DFT results

r²SCAN predicts that Na4Zn2SnGe (space group Amm2) has an ε2 at 3 eV excluding the intraband (Drude) term of 13 and an ε2 at 5 eV excluding the intraband (Drude) term of 4.2.
r²SCAN predicts that Mo₂Ru₆B (space group Fm-3m) has an ε2 at 3 eV excluding the intraband (Drude) term of 29 and an ε2 at 5 eV excluding the intraband (Drude) term of 8.8.